First-principles data

* tetragonal MgZrRh₄Zn₂ (space group #123): DFT (r2SCAN) imaginary dielectric function ε2 (interband only) at 0.5 eV 38, imaginary dielectric function ε2 (interband only) at 0.75 eV 36, imaginary dielectric function ε2 (interband only) at 1 eV 26, imaginary dielectric function ε2 (interband only) at 1.25 eV 22, imaginary dielectric function ε2 (interband only) at 1.5 eV 21, imaginary dielectric function ε2 (interband only) at 2 eV 23
* tetragonal LaIr₂Zn₂ (space group #123): DFT (r2SCAN) imaginary dielectric function ε2 (interband only) at 3 eV 13, imaginary dielectric function ε2 (interband only) at 5 eV 6.9
* rhombohedral SrCr₆S₈ (space group #148): DFT (r2SCAN) DOS at the Fermi level 0.086 per eV per atom
* orthorhombic Ca₂MgAg (space group #38): DFT (r2SCAN) DOS at the Fermi level 0.70 per eV per atom
* BaCaPdAu (space group R3m): DFT (r2SCAN) Ba 5d partial density of states at the Fermi level per eV per Ba atom 0.65, Ca 3d partial density of states at the Fermi level per eV per Ca atom 0.32, Pd 4d partial density of states at the Fermi level per eV per Pd atom 0.069, Au 5d partial density of states at the Fermi level per eV per Au atom 0.027
* orthorhombic K₂LiGaBi₂ (space group #72): r²SCAN+rVV10 hole effective mass along [100] 0.28 m0, mh* (∥ c) 0.48 m0, hole effective mass along the b axis 30 m0
* Pt3Zn4 (space group R-3m): DFT (r2SCAN) ratio of absorption cross-section to particle volume for a small sphere suspended in water at wavelengths of 400 to 700 nm 22 μm²/μm³, ratio of absorption cross-section to particle volume for a small sphere suspended in water at wavelengths of 700 to 1350 nm 4.3 μm²/μm³
* tetragonal CePt₂Ge₂ (space group #129): DFT (r2SCAN) maximum integrated spin magnetization within an atomic sphere 0.95 μ_B
* tetragonal Y₅Ru₂Sb (space group #140): DFT (r2SCAN) intraband plasma frequency 2.31 eV, root mean square (RMS) electron velocity on the Fermi surface 2.47 ×10⁵ m/s, ρ0 × λ 25.1 ×10⁻¹⁶ Ω m², plasma frequency along the direction where it is lowest 2.14 eV, maximum Drude plasma frequency 2.61 eV, resistivity × MFP along the best axis 19.6 ×10⁻¹⁶ Ω m²
* tetragonal Sr₂GaO₃Br (space group #129): r²SCAN+rVV10 occupation n_4s per Ga atom 0.5, band center ε_4s − E_VBM of occupied Ga states -5.90 eV, occupation n_4p per Ga atom 0.8, band center ε_4p − E_VBM of occupied Ga states -3.39 eV, occupation n_2p per O atom 5.2, band center ε_2p − E_VBM of occupied O states -1.85 eV
* monoclinic La₂CoRhO₆ (space group #14): r²SCAN+U calculated band gap 0.05 eV
* monoclinic Ba₂GaAsO (space group #11): r²SCAN+rVV10 ⟨q_Bader⟩(Ba) 1.35 e, ⟨q_Bader⟩(Ga) 0.19 e, ⟨q_Bader⟩(As) -1.50 e, ⟨q_Bader⟩(O) -1.40 e